According to r²SCAN shifted to the HSE06 gap, Li3DyY2S6 [C2/m] has a refractive index at 589 nm normal to the ab plane of 2.35, a refractive index na at 589 nm of 2.46 and a n (E ∥ b, λ = 589 nm) of 2.46. At the r²SCAN shifted to the HSE06 gap+SOC level, Fr2CaI2Cl2 [I4/mmm] shows a RI at 589 nm (polarization ⊥ c) of 1.78 and a nc(589 nm) of 1.82. At the r²SCAN shifted to the HSE06 gap+SOC level, K2AtCl [R-3m] shows a RI at 589 nm (polarization ⊥ c) of 1.78 and a nc(589 nm) of 1.79. According to r²SCAN+rVV10 shifted to the HSE06 gap, Ag2ScAlTe4 [I-4] has a RI at 589 nm (polarization ⊥ c) of 3.09 and a nc(589 nm) of 3.12. At the r²SCAN shifted to the HSE06 gap level, NaWSbO6 [Imma] shows a refractive index na at 589 nm of 1.97, a n (E ∥ b, λ = 589 nm) of 2.08 and a nc(589 nm) of 2.00. At the r²SCAN+U shifted to the HSE06 gap level, MnPtHfO6 [P4_2nm] shows a RI at 589 nm (polarization ⊥ c) of 2.68 and a nc(589 nm) of 2.82. At the r²SCAN+U+rVV10 shifted to the HSE06 gap level, Mn(SO4)(OH)·2H2O [P2_1/c] shows a refractive index at 589 nm normal to the ab plane of 1.64, a refractive index na at 589 nm of 1.77 and a n (E ∥ b, λ = 589 nm) of 1.88. According to r²SCAN+rVV10 shifted to the HSE06 gap, C6H8O6U [P-1] has a refractive index at 589 nm at 55° to the c axis of 1.66, a refractive index at 589 nm in a direction 40° from the b axis of 1.68 and a refractive index at 589 nm at 36° to the c axis of 1.76.